First-principles data

formula  symmetry  case  theory  result  observed
Na$_6$VO$_5$Br  F-43m  -  DFT-r2SCAN  calculated density 2.66 g/cm³; energy relative to competing phases 5 meV/atom; E$_{coh}$ 4.09 eV atom⁻¹  -
L21 Ru$_2$VGe  -  -  DFT-PBE  calculated density 9.89 g/cm³; energy relative to competing phases -81 meV/atom; E$_{coh}$ 6.00 eV atom⁻¹; DOS(E$_F$) 0.71 per eV per atom  -
Ta$_4$Cu$_3$Al$_3$Si$_2$  Pm  -  DFT-PBE  calculated density 10.15 g/cm³; E$_{coh}$ 5.58 eV atom⁻¹; DOS(E$_F$) 0.18 per eV per atom  -
Lu$_2$TiO$_5$  C2/m  -  DFT-r2SCAN  calculated density 8.08 g/cm³; energy relative to competing phases 24 meV/atom; E$_{coh}$ 7.12 eV atom⁻¹  -
K$_5$Na$_7$O$_6$  P1  no spin  DFT-r2SCAN  calculated density 2.37 g/cm³; E$_{coh}$ 2.83 eV atom⁻¹  -
NbIrAl  P-62m  -  DFT-r2SCAN  calculated density 10.71 g/cm³; E$_{coh}$ 6.38 eV atom⁻¹; DOS(E$_F$) 0.685 per eV per atom  -
Ti2N2BrCl  Pmm2  -  r2SCAN+D3  calculated density 3.81 g/cm³; energy relative to competing phases 2 meV/atom  -
Tb2TeO6  P312  -  DFT-r2SCAN  calculated density 7.21 g/cm³  -
TlTeOF5  Cm  -  r2SCAN+rVV10  calculated density 5.71 g/cm³; energy relative to competing phases 18 meV/atom; E$_{coh}$ 3.49 eV atom⁻¹  -
body-centered tetragonal lithium boron nitride  -  -  DFT-r2SCAN  calculated density 1.79 g/cm³; energy relative to competing phases -200 meV/atom; E$_{coh}$ 4.37 eV atom⁻¹  Li3BN2 (α, tetragonal, P42212): density = 1.75 g/cm³ (experimental density)
TaMoBe$_4$  P-3m1  -  DFT-r2SCAN  calculated density 7.93 g/cm³; E$_{coh}$ 5.08 eV atom⁻¹; DOS(E$_F$) 0.32 per eV per atom  -
RbBa$_2$ThAs$_3$  Cc  -  r2SCAN+rVV10  calculated density 6.12 g/cm³; energy relative to competing phases 131 meV/atom; E$_{coh}$ 4.18 eV atom⁻¹  -
ZrIrAl  P-62m  -  DFT-r2SCAN  calculated density 9.91 g/cm³; E$_{coh}$ 6.47 eV atom⁻¹; DOS(E$_F$) 0.553 per eV per atom  -
NaCrS$_2$ (sodium chromium disulfide)  Fd-3m  -  DFT-PBE  calculated density 3.25 g/cm³; energy relative to competing phases 30 meV/atom; E$_{coh}$ 3.76 eV atom⁻¹  NaCrS2 (caswellsilverite, R-3m): density = 3.3 g/cm³ (calculated from cell, X-ray)
TlNbO$_3$ (thallium niobate)  Fd-3m  -  DFT-r2SCAN  calculated density 7.55 g/cm³; energy relative to competing phases 6 meV/atom; E$_{coh}$ 5.73 eV atom⁻¹  -
antiperovskite Mn$_3$IrN  -  -  DFT-r2SCAN  calculated density 10.15 g/cm³; energy relative to competing phases -1 meV/atom; E$_{coh}$ 4.83 eV atom⁻¹; DOS(E$_F$) 0.31 per eV per atom  -
NaWMoO6  P4mm  -  DFT-r2SCAN  calculated density 5.90 g/cm³; E$_{coh}$ 5.77 eV atom⁻¹; DOS(E$_F$) 0.168 per eV per atom  -
cubic perovskite SrFeO3  Pm-3m  -  r2SCAN+U  calculated density 5.57 g/cm³; energy relative to competing phases -21 meV/atom; DOS(E$_F$) 0.11 per eV per atom  density = 5.488 g/cm³ (perovskite, from unit-cell volume)
BaP$_2$N$_4$  Ima2  -  DFT-PBE  calculated density 4.46 g/cm³; energy relative to competing phases -310 meV/atom; E$_{coh}$ 5.10 eV atom⁻¹  -
CsCrCl$_3$ (cesium chromium trichloride)  C2/c  -  r2SCAN+U  calculated density 3.36 g/cm³; energy relative to competing phases -24 meV/atom  -
Mn$_2$SnS$_4$  Cmmm  -  r2SCAN+rVV10  calculated density 4.28 g/cm³; energy relative to competing phases 2 meV/atom; E$_{coh}$ 4.09 eV atom⁻¹  Mn2SnS4 (tetragonal): density = 4.15 g/cm³ (calculated from X-ray cell)
SrY$_2$Te$_4$  R-3m  -  DFT-PBE  calculated density 4.94 g/cm³; energy relative to competing phases 55 meV/atom; E$_{coh}$ 4.29 eV atom⁻¹  -
Ni4SnGe  Pmn21  -  DFT-r2SCAN  calculated density 9.33 g/cm³; energy relative to competing phases 88 meV/atom; E$_{coh}$ 4.44 eV atom⁻¹; DOS(E$_F$) 0.52 per eV per atom  -
Rb$_2$NaGaAs$_2$  Pccm  -  rev-vdW-DF2  calculated density 3.90 g/cm³; energy relative to competing phases -71 meV/atom  -